compound; symmetry; system; method; result
AgCuGa2V4; Pm, #6; -; r²SCAN; formation energy -0.06 eV per atom
LiSnS2; R-3m; (10-10) surface, 5.4 Å film; WC; density of states within about 0.2 eV of the Fermi level 0.126 states/eV per atom